| crystal | space group | system | functional | average strain perpendicular to the loading direction [%] |
|---|---|---|---|---|
| Ra$_2$AsI | R$\bar{3}$m, rhombohedral | -2% uniaxial strain along [11-20] | r2SCAN | 0.595 |